First-principles data

With r2SCAN0, we obtain for Mg₃Al₂S₆ (R3, no. 146) a volume of 22.7 Å³ per atom. With LDA+U, we obtain for NaPuCO5 (P63/mmc) a volume of 11.8 Å³ per atom. With r2SCAN, we obtain for Pd₆Cu₂B (Fm-3m, no. 225) (biaxially strained by +2% in the (001) plane) a volume of 14.0 Å³ per atom. With PBEsol, we obtain for LaYFe₂CGe₂ (Cm, no. 8) (uniaxial strain ∥ [100]: +0.5%) a volume of 16.7 Å³ per atom.